Simulation summary

Crystal & Symmetry & System & Theory & Remark & Result \\
\hline
(0 0 1)-oriented orthorhombic ZrPdGe surface & No. 62 & 7.7 Å thick film & hybrid DFT (HSE06) & doubtful: it includes the strain energy of another functional's geometry & surface energy γ 2.3 J m⁻² \\
Rb2SrSnTe4 & I-42m & (100) surface, 13.0 Å film & hybrid DFT (HSE06) & - & calculated direct band gap 2.130 eV \\